First-principles data

Crystal  Space group  System  Functional  Remark  Isotropic hyperfine constant a(²⁹Si) [MHz]  ²⁹Si anisotropic hyperfine parameter b (with A∥ = a + 2b) [MHz]
α-quartz SiO2  P3221  Ga on Si's site next to Sn on Si's site, charge 0, spin 1/2, about C1 symmetry, nucleus: Si with 4 O at 1.60 to 1.62 Å, 4.68 Å from the atom with the most spin  DD-PBE0 on HSE06 geometries  the isotropic part lacks core polarization  0.61  -0.12
silicon-I  -  pair made of a substitutional sulfur atom and a nitrogen interstitial defect, charge 0, spin 1/2, about Cs symmetry, nucleus: Si with 4 Si at 2.36 to 2.37 Å, 5.91 Å from the atom with the most spin, mean of 2 alike  DD-PBE0 on HSE06 geometries  the cell is far too small for this state; the isotropic part lacks core polarization  -20.2  -0.58
4H-silicon carbide  P63mc  cadmium at the silicon position, 4H polytype, charge +1, spin 3/2, on the hexagonal site of Si, about C3v symmetry, nucleus: Si with 4 C at 1.86 to 1.89 Å, 1.86 Å from the atom with the most spin, mean of 6 alike  r2SCAN on HSE06 geometries  the isotropic part lacks core polarization  7.46  -0.39
zinc blende SiGe  F-43m  tantalum at the silicon position, an ordered alloy, charge -1, spin 1, about Td symmetry, nucleus: Si with 4 Ge at 2.39 to 2.40 Å, 7.87 Å from the atom with the most spin, mean of 12 alike  PBEsol on HSE06 geometries  the isotropic part lacks core polarization  -2.67  0.09
beta-silicon nitride  P63/m  pair made of boron at the silicon position and silicon on the nitrogen site, charge +1, spin 1/2, on the N site with 3 Si at a mean 1.73 Å, about C1 symmetry, nucleus: Si with 3 N at 1.71 to 1.72 Å and 1 Si at 2.21 Å, 2.21 Å from the atom with the most spin  PBEsol on HSE06 geometries  the isotropic part lacks core polarization  -22.2  -3.95
zircon-type hafnium silicate  -  pair made of lanthanum at the hafnium position and phosphorus at the silicon position, charge -1, spin 1/2, about C1 symmetry, nucleus: Si with 4 O at 1.62 to 1.63 Å, 3.29 Å from the atom with the most spin  r2SCAN on HSE06 geometries  this charge is never the stable one; the isotropic part lacks core polarization  1.30  -0.66